Simulation summary

According to r²SCAN, for the best-conducting or the mean polarisation, K6AlO3 (C2/m) (wavelength: 633, thickness: 10) has a lowest plasmon energy for the electric field along the most conductive direction or averaged over directions of 2.40 eV.